Simulation summary

Q: What does HSE06-D3//r²SCAN+rVV10 give for EtI adsorbed on Si0.5Ge0.5(100)-(2×1), with one H on each dimer atom (coverage 0.82 per nm², intact) (remark: not checked against measurements; one random arrangement of the alloy)?
A: The E_slab+ads − E_slab − E_ads,free is -0.47 eV.

Task: estimate the ωB97X-D3(BJ) result for gaseous SnCl3(dmae)⁻ (doublet, anion of: trichloro(2-dimethylaminoethoxo)tin).
Answer: smallest Cl–Sn–N bond angle 84 degrees, largest Cl–Sn–N bond angle 169 degrees, smallest Cl–Sn–O bond angle 94 degrees, largest Cl–Sn–O bond angle 98 degrees and N–Sn–O angle 75 degrees

Q: What does rev-vdW-DF2 give for the reaction Ru(dmpd)2* + H* → Ru(dmpd)* + Hdmpd* on Ru(10-15) (Hdmpd: 2,4-dimethyl-1,3-pentadiene, dmpd: 2,4-dimethylpentadienyl) (remark: this method puts whole depositions too far uphill)?
A: The ΔE_rxn (species adsorbed separately) is -1.68 eV.

Task: estimate the HSE06 on r²SCAN geometries result for an In atom (bonded to 7 O; 3.31 Å from the defect) at an O vacancy (charge +2; the missing O was bonded to 3 In; nearest metals In at 1.9 Å, In at 2.3 Å, In at 2.4 Å, In at 3.1 Å and Ga at 3.2 Å) in amorphous In-Ga-O with In:Ga = 1:1 (remark: such values missed their lab check, which had only other elements; a learned potential made the glass).
Answer: C_Q(¹¹⁵In) -124 MHz

Task: estimate the DFT-r2SCAN result for H interstitial near the amorphous HfO₂/amorphous Al₂O₃ interface (0.8 Å into the amorphous Al2O3 from interface 2, bonded to 1 O at charge +1, bonded to 2 Hf at charge -1) (remark: one site in one model; the H stays a proton, with its electrons on the stack's own atoms; not converged with the cell's size; a charge may be bound only by the small cell; its depth differs with its charge; the same calculation in HSE06 missed its lab check).
Answer: effective correlation energy U (negative for negative-U behavior), charge state 0 -3.21 eV

Q: What does DFT-PBEsol give for the band of the N-H stretch of weakly hydrogen-bonded NH bonded to two Si (3 modes per cell) at the reacting site before the step N-H* + Hf(OMe)4 → N-Hf(OMe)3* + MeOH on β-Si₃N₄(0001) with 6.0 NH₂/nm² and 6.0 NH/nm² (1.5 nm² cell) (remark: not checked against measurements; rough, from few k-points)?
A: The sum of the two in-plane components of the infrared intensity per cell is 1300 km/mol.

Q: What does r²SCAN ΔSCF give for Mg on Ti's site in rutile TiO2 (P42/mnm) (charge -2, atom: O with 2 Ti at 1.87 to 1.88 Å and 1 Mg at 2.04 Å, 2.0 Å from the defect) (remark: such values missed their lab check)?
A: The O 1s core-level shift relative to the perfect crystal is -0.20 eV, the initial-state contribution to the O 1s core-level shift relative to the perfect crystal is -0.32 eV and the final-state term of the O 1s CLS (referenced to the defect-free bulk) is 0.12 eV.

Task: estimate the r²SCAN on PBEsol geometries result for Co_Rh at the 1/2⟨110⟩ edge dislocation in rhodium (Rh) (Fm3̄m, no. 225) (Burgers vector 1/2⟨110⟩, line along ⟨112⟩, glide plane (111), one defect per 9.3 Å of line) (remark: this method missed its lab check in other metals; relaxed with another moment than this method's).
Answer: binding energy to the dislocation (positive = attractive) 0.29 eV